{"compound": "NaBrO2", "space_group": "P21/c", "method": "r²SCAN", "electron DOS mass mde [m_0]": 4.1, "conduction-band effective DOS at room temperature [per cm³]": 2.1e+20, "energy separation between the two lowest conduction bands [eV]": 0.00, "mh* [m_0]": 5.3, "density-of-states mass md* for holes [m_0]": 9.3, "VB effective density of states at room temperature [per cm³]": 7.1e+20}
{"compound": "K₃NpO₆H₂", "space_group": "Pccn", "method": "r²SCAN", "electron DOS mass mde [m_0]": 48, "conduction-band effective DOS at room temperature [per cm³]": 8.3e+21, "energy separation between the two lowest conduction bands [eV]": 0.00, "mh* [m_0]": 5.1, "density-of-states mass md* for holes [m_0]": 4.3, "VB effective density of states at room temperature [per cm³]": 2.2e+20}
{"compound": "EuV₂O₉I", "space_group": "Pbcm", "method": "r²SCAN", "electron DOS mass mde [m_0]": 15, "conduction-band effective DOS at room temperature [per cm³]": 1.5e+21, "gap to the next-higher conduction band in the same spin channel [eV]": 0.00, "separation between Ec↑ and Ec↓ [eV]": 2.34, "mh* [m_0]": 6.6, "density-of-states mass md* for holes [m_0]": 4.4}
{"compound": "Ca4FeO5", "space_group": "C2/m", "method": "r²SCAN+U", "electron DOS mass mde [m_0]": 1.5, "conduction-band effective DOS at room temperature [per cm³]": 4.5e+19, "gap to the next-higher conduction band in the same spin channel [eV]": 0.25, "mh* [m_0]": 35, "density-of-states mass md* for holes [m_0]": 18, "VB effective density of states at room temperature [per cm³]": 2e+21}
{"compound": "C₁₂H₂₀F₂GeN₂O₂", "space_group": "C2/c", "method": "r²SCAN+rVV10", "electron DOS mass mde [m_0]": 6.8, "conduction-band effective DOS at room temperature [per cm³]": 4.5e+20, "energy separation between the two lowest conduction bands [eV]": 0.00, "mh* [m_0]": 6.7, "density-of-states mass md* for holes [m_0]": 7.7, "VB effective density of states at room temperature [per cm³]": 5.3e+20}
{"compound": "LiBaYO3", "space_group": "Cmcm", "method": "r²SCAN", "electron DOS mass mde [m_0]": 0.67, "conduction-band effective DOS at room temperature [per cm³]": 1.4e+19, "energy separation between the two lowest conduction bands [eV]": 0.70, "mh* [m_0]": 2.5, "density-of-states mass md* for holes [m_0]": 3.8, "VB effective density of states at room temperature [per cm³]": 1.9e+20}
{"compound": "spinel In₂MgSe₄", "method": "r²SCAN+rVV10", "electron DOS mass mde [m_0]": 0.80, "conduction-band effective DOS at room temperature [per cm³]": 1.8e+19, "energy separation between the two lowest conduction bands [eV]": 0.00, "mh* [m_0]": 1.5, "density-of-states mass md* for holes [m_0]": 6.7, "VB effective density of states at room temperature [per cm³]": 4.4e+20}
{"compound": "NpIn₂SrBr₈", "space_group": "P2/m", "method": "r²SCAN+rVV10", "electron DOS mass mde [m_0]": 13, "conduction-band effective DOS at room temperature [per cm³]": 1.2e+21, "gap to the next-higher conduction band in the same spin channel [eV]": 0.00, "mh* [m_0]": 3.9, "density-of-states mass md* for holes [m_0]": 4.3, "VB effective density of states at room temperature [per cm³]": 2.3e+20}
{"compound": "GaSr₆N₅", "space_group": "P6₃/mcm", "method": "r²SCAN", "electron DOS mass mde [m_0]": 0.34, "conduction-band effective DOS at room temperature [per cm³]": 5e+18, "energy separation between the two lowest conduction bands [eV]": 1.14, "mh* [m_0]": 2.8, "density-of-states mass md* for holes [m_0]": 2.5, "VB effective density of states at room temperature [per cm³]": 9.8e+19}
{"compound": "ZnIn3AsTe4", "space_group": "P1", "method": "r²SCAN+rVV10", "electron DOS mass mde [m_0]": 0.10, "conduction-band effective DOS at room temperature [per cm³]": 8.5e+17, "energy separation between the two lowest conduction bands [eV]": 1.84, "mh* [m_0]": 0.55, "density-of-states mass md* for holes [m_0]": 1.1, "VB effective density of states at room temperature [per cm³]": 2.9e+19}
{"compound": "MnNiEu₂O₆", "space_group": "P2₁/c", "method": "r²SCAN+U", "electron DOS mass mde [m_0]": 5.9, "conduction-band effective DOS at room temperature [per cm³]": 3.6e+20, "gap to the next-higher conduction band in the same spin channel [eV]": 0.00, "separation between Ec↑ and Ec↓ [eV]": 2.60, "mh* [m_0]": 1.7, "density-of-states mass md* for holes [m_0]": 1.1}
{"compound": "MnSrKBr₅", "space_group": "C2/c", "method": "r²SCAN+U+rVV10", "electron DOS mass mde [m_0]": 0.24, "conduction-band effective DOS at room temperature [per cm³]": 2.9e+18, "gap to the next-higher conduction band in the same spin channel [eV]": 1.26, "separation between Ec↑ and Ec↓ [eV]": 0.32, "mh* [m_0]": 3.0, "density-of-states mass md* for holes [m_0]": 1.9}
{"compound": "PaCs₂At₆", "space_group": "Fm-3m", "method": "r²SCAN+rVV10", "electron DOS mass mde [m_0]": 8.4, "conduction-band effective DOS at room temperature [per cm³]": 6.1e+20, "gap to the next-higher conduction band in the same spin channel [eV]": 0.00, "density-of-states mass md* for holes [m_0]": 19, "VB effective density of states at room temperature [per cm³]": 2.1e+21, "E(VB) − E(VB−1) in the spin channel of the valence-band maximum [eV]": 1.03}
{"compound": "MgCl₂·H₂O", "space_group": "Pnma", "method": "r²SCAN+rVV10", "electron DOS mass mde [m_0]": 0.40, "conduction-band effective DOS at room temperature [per cm³]": 6.3e+18, "energy separation between the two lowest conduction bands [eV]": 1.28, "mh* [m_0]": 3.6, "density-of-states mass md* for holes [m_0]": 7.0, "VB effective density of states at room temperature [per cm³]": 4.7e+20}
{"compound": "NiF₂", "space_group": "Pbcn", "method": "r²SCAN+U", "electron DOS mass mde [m_0]": 7.2, "conduction-band effective DOS at room temperature [per cm³]": 4.9e+20, "gap to the next-higher conduction band in the same spin channel [eV]": 0.00, "mh* [m_0]": 5.8, "density-of-states mass md* for holes [m_0]": 12, "VB effective density of states at room temperature [per cm³]": 1e+21}
{"compound": "Hg₂NaCl₅", "space_group": "P1", "method": "r²SCAN+rVV10", "electron DOS mass mde [m_0]": 0.59, "conduction-band effective DOS at room temperature [per cm³]": 1.1e+19, "energy separation between the two lowest conduction bands [eV]": 0.97, "mh* [m_0]": 1.4, "density-of-states mass md* for holes [m_0]": 4.9, "VB effective density of states at room temperature [per cm³]": 2.7e+20}
{"compound": "TcNa₄O₅", "space_group": "P-1", "method": "r²SCAN", "electron DOS mass mde [m_0]": 12, "conduction-band effective DOS at room temperature [per cm³]": 1.1e+21, "gap to the next-higher conduction band in the same spin channel [eV]": 0.00, "density-of-states mass md* for holes [m_0]": 20, "VB effective density of states at room temperature [per cm³]": 2.3e+21, "E(VB) − E(VB−1) in the spin channel of the valence-band maximum [eV]": 0.00}
{"compound": "6H-MgRbCl₃", "method": "r²SCAN+rVV10", "electron DOS mass mde [m_0]": 0.44, "conduction-band effective DOS at room temperature [per cm³]": 7.4e+18, "energy separation between the two lowest conduction bands [eV]": 0.09, "mh* [m_0]": 2.3, "density-of-states mass md* for holes [m_0]": 2.0, "VB effective density of states at room temperature [per cm³]": 7.1e+19}
{"compound": "Ag4CdSi2S7", "space_group": "Cc", "method": "r²SCAN", "electron DOS mass mde [m_0]": 0.24, "conduction-band effective DOS at room temperature [per cm³]": 3e+18, "energy separation between the two lowest conduction bands [eV]": 0.90, "mh* [m_0]": 1.4, "density-of-states mass md* for holes [m_0]": 2.5, "VB effective density of states at room temperature [per cm³]": 1e+20}
{"compound": "Pb₂CdMgCs₄", "space_group": "C2/m", "method": "r²SCAN", "electron DOS mass mde [m_0]": 0.56, "conduction-band effective DOS at room temperature [per cm³]": 1e+19, "energy separation between the two lowest conduction bands [eV]": 0.03, "mh* [m_0]": 1.8, "density-of-states mass md* for holes [m_0]": 2.5, "VB effective density of states at room temperature [per cm³]": 9.9e+19}
{"compound": "Ag₂Mn₃P₄O₁₄", "space_group": "P-1", "method": "r²SCAN+U", "electron DOS mass mde [m_0]": 0.97, "conduction-band effective DOS at room temperature [per cm³]": 2.4e+19, "gap to the next-higher conduction band in the same spin channel [eV]": 1.11, "density-of-states mass md* for holes [m_0]": 12, "VB effective density of states at room temperature [per cm³]": 1.1e+21, "E(VB) − E(VB−1) in the spin channel of the valence-band maximum [eV]": 0.00}
{"compound": "ZnBaOS", "space_group": "Cmcm", "method": "r²SCAN", "electron DOS mass mde [m_0]": 0.51, "conduction-band effective DOS at room temperature [per cm³]": 9.2e+18, "energy separation between the two lowest conduction bands [eV]": 1.26, "mh* [m_0]": 0.87, "density-of-states mass md* for holes [m_0]": 1.1, "VB effective density of states at room temperature [per cm³]": 2.8e+19}
{"compound": "Sn₃Se₂I₂", "space_group": "C2/m", "method": "r²SCAN+rVV10", "electron DOS mass mde [m_0]": 0.53, "conduction-band effective DOS at room temperature [per cm³]": 9.7e+18, "energy separation between the two lowest conduction bands [eV]": 0.52, "mh* [m_0]": 0.27, "density-of-states mass md* for holes [m_0]": 0.47, "VB effective density of states at room temperature [per cm³]": 8.1e+18}
{"compound": "BaV4O9", "space_group": "P2/c", "method": "r²SCAN+U", "electron DOS mass mde [m_0]": 16, "conduction-band effective DOS at room temperature [per cm³]": 1.6e+21, "gap to the next-higher conduction band in the same spin channel [eV]": 0.00, "mh* [m_0]": 3.6, "density-of-states mass md* for holes [m_0]": 5.3, "VB effective density of states at room temperature [per cm³]": 3e+20}
{"compound": "C₉H₁₁ClN₂O", "space_group": "P-1", "method": "r²SCAN+rVV10", "electron DOS mass mde [m_0]": 8.3, "conduction-band effective DOS at room temperature [per cm³]": 6e+20, "energy separation between the two lowest conduction bands [eV]": 0.16, "mh* [m_0]": 2.2, "density-of-states mass md* for holes [m_0]": 3.3, "VB effective density of states at room temperature [per cm³]": 1.5e+20}
{"compound": "C₃₂H₃₄N₄O₆", "space_group": "P-1", "method": "r²SCAN+rVV10", "electron DOS mass mde [m_0]": 4.1, "conduction-band effective DOS at room temperature [per cm³]": 2.1e+20, "energy separation between the two lowest conduction bands [eV]": 1.21, "mh* [m_0]": 23, "density-of-states mass md* for holes [m_0]": 12, "VB effective density of states at room temperature [per cm³]": 1e+21}
{"compound": "C₁₆H₂₈Cl₂F₆P₂Pd", "space_group": "P-1", "method": "r²SCAN+rVV10", "electron DOS mass mde [m_0]": 12, "conduction-band effective DOS at room temperature [per cm³]": 1.1e+21, "energy separation between the two lowest conduction bands [eV]": 1.41, "density-of-states mass md* for holes [m_0]": 21, "VB effective density of states at room temperature [per cm³]": 2.4e+21, "energy separation between the two highest valence bands [eV]": 0.17}
{"compound": "PtLaSbO₆", "space_group": "P312", "method": "r²SCAN", "electron DOS mass mde [m_0]": 6.9, "conduction-band effective DOS at room temperature [per cm³]": 4.5e+20, "energy separation between the two lowest conduction bands [eV]": 0.21, "mh* [m_0]": 3.4, "density-of-states mass md* for holes [m_0]": 9.5, "VB effective density of states at room temperature [per cm³]": 7.3e+20}
{"compound": "GdScH2Br4", "space_group": "P-6m2", "method": "r²SCAN+rVV10", "electron DOS mass mde [m_0]": 17, "conduction-band effective DOS at room temperature [per cm³]": 1.7e+21, "gap to the next-higher conduction band in the same spin channel [eV]": 0.00, "mh* [m_0]": 2.7, "density-of-states mass md* for holes [m_0]": 3.9, "VB effective density of states at room temperature [per cm³]": 1.9e+20}
{"compound": "PdRb₃H₅", "space_group": "P4/mbm", "method": "r²SCAN", "electron DOS mass mde [m_0]": 2.2, "conduction-band effective DOS at room temperature [per cm³]": 8e+19, "energy separation between the two lowest conduction bands [eV]": 0.00, "mh* [m_0]": 1.2, "density-of-states mass md* for holes [m_0]": 1.1, "VB effective density of states at room temperature [per cm³]": 3e+19}
{"compound": "Y₂ErDyN₄", "space_group": "P2/m", "method": "r²SCAN", "electron DOS mass mde [m_0]": 0.59, "conduction-band effective DOS at room temperature [per cm³]": 1.1e+19, "energy separation between the two lowest conduction bands [eV]": 0.00, "mh* [m_0]": 0.51, "density-of-states mass md* for holes [m_0]": 1.2, "VB effective density of states at room temperature [per cm³]": 3.3e+19}
{"compound": "Na3Sr2F7", "space_group": "I4/mmm", "method": "r²SCAN", "electron DOS mass mde [m_0]": 0.75, "conduction-band effective DOS at room temperature [per cm³]": 1.6e+19, "energy separation between the two lowest conduction bands [eV]": 1.16, "mh* [m_0]": 13, "density-of-states mass md* for holes [m_0]": 21, "VB effective density of states at room temperature [per cm³]": 2.5e+21}